Ti [C2/m], Hf_Ti center (site 1 of 2), sublattice concentration 1/36 / optB88-vdW (remark: doubtful: it includes the strain energy of another functional's geometry) / substitution energy: 0.2 eV
CuC3NH4I [P-1] / HSE06+D3 / calculated band gap: 2.1 eV